Calculated properties

Within SevenNet-0 (machine-learned potential), Ba2AuO2Cl (space group No. 166) is found to have a bulk modulus of 44 GPa.

Within r²SCAN, La2Co3RhPt6 (space group No. 12) (remark: not the ground state) is found to have a bulk modulus of 164 GPa.

Ag3MnF7 (space group No. 8) was studied in PET-OMat-S (machine-learned potential), where its bulk modulus equals 29 GPa.

Within GGA-PBEsol, Pd8Si2P (space group C2/m) is found to have a bulk modulus of 195 GPa.